DFT results

We ran optB86b-vdW on ThSi2-type USi<sub>2</sub> and found that its DOS near E<sub>F</sub> (about ±0.4 eV) is 2.017 states/eV per atom.
We ran r2SCAN meta-GGA on AgAuCu<sub>4</sub> (C2/m, monoclinic) ((2+2) SL) and found that its DOS near E<sub>F</sub> (about ±0.4 eV) is 0.272 states/eV per atom.
When Pt<sub>2</sub>Pd<sub>2</sub>SiGe (P4/nmm, tetragonal) ((2+2) SL) is calculated with vdW-DF3-opt2 (remark: doubtful: it includes the strain energy of another functional's geometry), the E<sub>form</sub> is -0.52 eV per atom.
As measured, PbS (Fm-3m) has a bulk modulus of 52 GPa. When galena (PbS) (Fm-3m) is calculated with DFT-LDA, the bulk modulus K is 65 GPa.